Task: estimate the rev-vdW-DF2 result for a 5-layer stack of MoS2 in AbA BcB AbA BcB AbA stacking (sites lettered from the bottom, anions in capitals) (remark: not checked against measurements).
Answer: Ev vs. top-surface vacuum level -5.489 eV and conduction band edge Ec relative to the vacuum level on the upper side -4.540 eV

Task: estimate the LDA result for 4-layer MoSe2 with AbA BcB CaC AcA stacking (sites lettered from the bottom, anions in capitals) (remark: not checked against measurements).
Answer: Ev vs. top-surface vacuum level -5.225 eV and conduction band edge Ec relative to the vacuum level on the upper side -4.385 eV

Task: estimate the rev-vdW-DF2 result for a 5-layer stack of BN in Ab Ca Ac Ca Ab stacking (sites lettered from the bottom, anions in capitals) (remark: not checked against measurements).
Answer: Ev vs. top-surface vacuum level -5.908 eV and conduction band edge Ec relative to the vacuum level on the upper side -1.652 eV

Q: What does LDA give for 2L WSe2 (3R, AbA/BcB) (at -1% biaxial strain, sites lettered from the bottom, anions in capitals) (remark: not checked against measurements)?
A: The Ev vs. top-surface vacuum level is -5.328 eV and the conduction band edge Ec relative to the vacuum level on the upper side is -3.977 eV.

Task: estimate the rev-vdW-DF2 result for a two-layer heterostack of H-WSTe atop MoSe2 with an AbA CbC stacking sequence and S below and Te above the upper layer's W plane (sites lettered from the bottom, anions in capitals, strained to a common lattice) (remark: not checked against measurements).
Answer: Ev vs. top-surface vacuum level -3.899 eV and conduction band edge Ec relative to the vacuum level on the upper side -3.280 eV

Q: What does rev-vdW-DF2 with spin-orbit coupling give for a 5-layer stack of InSe in AbbA BccB CaaC AbbA BccB stacking (sites lettered from the bottom, anions in capitals) (remark: not checked against measurements)?
A: The VBM energy at 0.12 of the way from Γ to K, with the vacuum level above the slab set to zero is -5.565 eV, the fraction of the VBM state localized on layer 1 from the bottom is 11 %, the fraction of the VBM state localized on layer 2 from the bottom is 23 %, the fraction of the VBM state localized on layer 3 from the bottom is 30 %, the fraction of the VBM state localized on layer 4 from the bottom is 24 % and the fraction of the VBM state localized on layer 5 from the bottom is 12 %.

Q: What does r²SCAN+rVV10 give for an antiparallel bilayer of GaS in AbbA CbbC stacking (sites lettered from the bottom, anions in capitals) (remark: not checked against measurements)?
A: The VBM energy at 0.17 of the way from Γ to K, with the vacuum level above the slab set to zero is -6.187 eV, the fraction of the VBM state localized on layer 1 from the bottom is 50 %, the fraction of the VBM state localized on layer 2 from the bottom is 50 %, the E_CBM − E_vac(top) at 0.92 of the way from Γ to M is -3.782 eV, the share of the CBM partial charge density in layer 1 from the bottom is 50 % and the share of the CBM partial charge density in layer 2 from the bottom is 50 %.

Q: What does r²SCAN+rVV10 give for a 4-layer stack of H-MoTe2 in AbA BcB CbC AcA stacking (sites lettered from the bottom, anions in capitals) (remark: not checked against measurements)?
A: The Ev(Γ) vs. top-surface vacuum level is -4.947 eV, the fraction of the VBM state localized on layer 1 from the bottom is 7 %, the fraction of the VBM state localized on layer 2 from the bottom is 43 %, the fraction of the VBM state localized on layer 3 from the bottom is 43 %, the fraction of the VBM state localized on layer 4 from the bottom is 7 % and the vacuum-aligned CBM at fractional position 0.60 along Γ→K (top-side vacuum reference) is -3.943 eV.

Q: What does HSE06 on r²SCAN+rVV10 geometries give for an AbbA CaB-stacked parallel SnS2-on-GaS heterobilayer (sites lettered from the bottom, anions in capitals, strained to a common lattice) (remark: not checked against measurements)?
A: The VBM energy at 0.24 of the way from Γ to K, with the vacuum level above the slab set to zero is -6.655 eV, the fraction of the VBM state localized on layer 1 from the bottom is 93 %, the fraction of the VBM state localized on layer 2 from the bottom is 7 %, the M-valley conduction band edge Ec relative to the vacuum level on the upper side is -4.908 eV, the share of the CBM partial charge density in layer 1 from the bottom is 1 % and the share of the CBM partial charge density in layer 2 from the bottom is 99 %.

Task: estimate the r²SCAN+rVV10 result for a parallel bilayer of GaSe-type AlTe on InSe in AbbA BccB stacking (sites lettered from the bottom, anions in capitals, strained to a common lattice) (remark: not checked against measurements).
Answer: VBM energy at 0.19 of the way from Γ to K, with the vacuum level above the slab set to zero -5.454 eV, fraction of the VBM state localized on layer 1 from the bottom 23 %, fraction of the VBM state localized on layer 2 from the bottom 77 %, CBM energy at the Γ point referenced to the top-surface vacuum level -4.124 eV, share of the CBM partial charge density in layer 1 from the bottom 91 % and share of the CBM partial charge density in layer 2 from the bottom 9 %

Q: What does HSE06 on r²SCAN+rVV10 geometries give for a vertical heterojunction of single-layer WS2 over single-layer MoS2 in parallel AbA BcB stacking (sites lettered from the bottom, anions in capitals, strained to a common lattice) (remark: not checked against measurements)?
A: The Ev(Γ) vs. top-surface vacuum level is -5.838 eV, the fraction of the VBM state localized on layer 1 from the bottom is 35 %, the fraction of the VBM state localized on layer 2 from the bottom is 65 %, the K-valley conduction band edge Ec relative to the vacuum level on the upper side is -4.246 eV, the share of the CBM partial charge density in layer 1 from the bottom is 100 % and the share of the CBM partial charge density in layer 2 from the bottom is 0.00 %.

Q: What does rev-vdW-DF2 give for a bilayer heterostructure of H-MoSTe atop MoSe2 (stacking sequence AbA CaC, S-Mo-Te with S at the interface) (sites lettered from the bottom, anions in capitals, strained to a common lattice) (remark: not checked against measurements)?
A: The Ev vs. top-surface vacuum level is -3.880 eV and the conduction band edge Ec relative to the vacuum level on the upper side is -3.530 eV.